compound & case & functional & remark & segregation energy from the film's middle (negative if favorable) [eV per Sr] \\
\hline
unsupported (001) nanosheet comprising 6 cationic layers of m-ZrO2 (P21/c) & 2×1 cell, bare, doped with 1 Sr for Zr and 1 O vacancy per 54 Å² cell, dopants in the outermost cation layer & r²SCAN on r²SCAN+rVV10 geometries & the same calculation in r2SCAN+rVV10 missed its lab check; the doped film is only metastable with the dopants in the middle & -2.057 \\